First-principles data

We ran r2SCAN with independent particles and G0W0's gap, at 266 nm on Ca4HfTi3Si4O20 (space group P-1, #2) (gap: G0W0, wavelength: 266, thickness: 500) and found that its refractive index n at 266 nm (below the direct band gap) is 2.06 and its birefringence Δn at 266 nm for a photon energy below the direct gap is 0.241.